Calculated properties

We ran PBE+D3 on an AgAl(10-11) slab (R-3m) (10.2 Å film) (remark: doubtful: it includes the strain energy of another functional's geometry) and found that its surface energy is 1.3 J m⁻².

We ran PBE+D3(BJ) on a free-standing 2D crystal of 2H-tin disulfide (2 layers) and found that its reciprocal of the direction-averaged inverse hole effective mass is 0.438 m0.

We ran WC on a free-standing 2D crystal of Mo<sub>3</sub>SeS<sub>5</sub> (remark: doubtful) and found that its ionization potential (IP) is 6.0 eV.

When WMo3N4 (P-3m1) is calculated with r²SCAN, the average DOS within approximately ±0.4 eV of the Fermi level is 0.393 states/eV per atom.

When a cerium dioxide(100) slab (I4<sub>1</sub>/amd) (8.5 Å film) is calculated with revPBE+D3(BJ) (remark: doubtful: it includes the strain energy of another functional's geometry), the surface energy is 0.8 J m⁻². When CeO2 (Fm-3m) is measured, the mean surface energy is 1.16 J/m² (surface enthalpy, anhydrous surface, averaged over facets, calorimetry on nanoparticles).

When the Ge<sub>Al</sub> defect (site 2 of 2) in ordered In<sub>0.25</sub>Ga<sub>0.25</sub>Al<sub>0.5</sub>N (Pm) (25% Ge) is calculated with GGA-PBEsol, the a-axis length is 5.298 Å, the unit-cell parameter b is 3.234 Å, the lattice parameter c is 5.660 Å, the mean dopant–neighbour distance over the 4 closest atoms is 1.931 Å and the volume change per atom is 2.548 %.

We ran DFT-LDA on As substituting for Sb in In2PSb (P-4m2) (1 in 8) (remark: doubtful: it includes the strain energy of another functional's geometry) and found that its substitution energy E<sub>sub</sub> is -0.3 eV.

We ran GGA-PBEsol on the Nb<sub>W</sub> defect in strontium tungstate (C2/c) (1 in 4) and found that its a-axis length is 7.669 Å, its unit-cell parameter b is 11.73 Å, its lattice parameter c is 5.423 Å, its mean dopant–neighbour distance over the 4 closest atoms is 1.860 Å and its volume change per atom is -0.308 %.

When a free-standing 2D crystal of PdNb<sub>2</sub>S<sub>6</sub> (C2/m) (1 layer) is calculated with revPBE, the average DOS within approximately ±0.2 eV of the Fermi level is 0.167 states/eV per atom.

We ran PBE+D4 on SrGa<sub>2</sub>In<sub>2</sub> (Imm2) (remark: doubtful: it includes the strain energy of another functional's geometry) and found that its formation energy is -0.3 eV per atom.

We ran GGA-PBEsol on the (110) surface of Mn2IrAu (P4/mmm) (5.9 Å film) (remark: not the ground state) and found that its surface energy is 2.1 J m⁻².

When the Vac<sub>Cd</sub><sup>0</sup> defect in ScCdInO<sub>4</sub> (R3m) (49-atom cell) is calculated with GGA-PBEsol, the cell spin magnetic moment is 2 Bohr magnetons and the largest local magnetic moment (spin contribution) is 0.277 Bohr magnetons.